DFT results

* SrPbZnO2ICl [Cm]: hybrid DFT (HSE06) cell volume per atom 24.0 Å³/atom
* Sc6Ni2PdZn3 [Cmmm]: BEEF-vdW cell volume per atom 17.9 Å³/atom